monoclinic GeP2Se3Y6 (space group C2/m, monoclinic) by DFT (r2SCAN) => Y 4d partial density of states at the Fermi level per eV per Y atom 0.48, Ge 4s partial density of states at the Fermi level per eV per Ge atom 0.002, Ge 4p partial density of states at the Fermi level per eV per Ge atom 0.13, P 3p partial density of states at the Fermi level per eV per P atom 0.061, Se 4p partial density of states at the Fermi level per eV per Se atom 0.068
rhombohedral Ba2Cu3F12Rh (space group R-3m, rhombohedral) by r²SCAN+U => Ba 5d partial density of states at the Fermi level per eV per Ba atom 0.030, Cu 3d partial density of states at the Fermi level per eV per Cu atom 2.07, Rh 4d partial density of states at the Fermi level per eV per Rh atom 0.008, F 2p partial density of states at the Fermi level per eV per F atom 0.14
rhombohedral CaGaPdSn (space group R3m, rhombohedral) by DFT (r2SCAN) => Ca 3d partial density of states at the Fermi level per eV per Ca atom 0.30, Pd 4d partial density of states at the Fermi level per eV per Pd atom 0.16, Ga 4s partial density of states at the Fermi level per eV per Ga atom 0.062, Ga 4p partial density of states at the Fermi level per eV per Ga atom 0.32, Sn 5s partial density of states at the Fermi level per eV per Sn atom 0.030, Sn 5p partial density of states at the Fermi level per eV per Sn atom 0.47
cubic GaPt7 (space group Fm-3m, cubic) by DFT (r2SCAN) => Pt 5d partial density of states at the Fermi level per eV per Pt atom 1.32, Ga 4s partial density of states at the Fermi level per eV per Ga atom 0.24, Ga 4p partial density of states at the Fermi level per eV per Ga atom 0.077